Calculated properties

When the (010) face of CoPTe in #29 (film 17.4 angstroms in thickness) is calculated with LAK (remark: doubtful: it includes the strain energy of another functional's geometry), the specific surface energy is 0.4 J m-2.

When a (10-10) film of MgSc3In2 (about 9 Å thick ({211} on the underlying cubic axes), with Pb for the outermost In) is calculated with HSE06, the mean density of states in a window of roughly ±0.2 eV centred on EF is 0.621 states/eV per atom.

When the (001) face of TiPd₂ in #139 (film 4.3 angstroms in thickness) is calculated with r2SCAN, the mean density of states in a window of roughly ±0.2 eV centred on EF is 0.817 states/eV per atom.

When Zn₂CdHg₂Se₂Te₃ in #1 is calculated with r2SCAN, the ΔHf is -0.5 eV/atom.

We ran PBEsol on Cd₄SSe₃ in #38 and found that its K0 is 55 GPa.

When MgYCu2 in Fm-3m is calculated with WC (remark: doubtful: the k-mesh, or the interpolation on it, may be too coarse), the mean density of states in a window of roughly ±0.4 eV centred on EF is 0.690 states/eV per atom.

We ran r2SCAN on the (110) face of Ba₂LuWO₆ in #225 (film 5.9 angstroms in thickness) and found that its electron work function is 3.5 eV.

When WReSn in #139 is calculated with r2SCAN (remark: doubtful), the mean density of states in a window of roughly ±0.4 eV centred on EF is 0.354 states/eV per atom.

We ran HSE06 on the (010) face of K₂CaSn₂S₄ in #12 (film 8.1 angstroms in thickness) and found that its calculated energy band gap is 1.9 eV.

When La₂Cu₂Ga in #71 is calculated with PBEsol, the volume per atom is 21 Å^3/atom.

When AgInSe₂ in #166 is calculated with r2SCAN, the cell parameter a is 3.964 Å and the c lattice constant is 19.90 Å. Experiment gives it a = 3.947, c = 19.884 Å (α-NaFeO2 type, 300 K, high-pressure phase, metastable at 1 bar).

We ran TM on nitrogen-site hydrogen (HN) in rocksalt MnN (substitution level 1/16) (remark: not the ground state; doubtful: it includes the strain energy of another functional's geometry) and found that its ΔE_sub is 0.8 eV.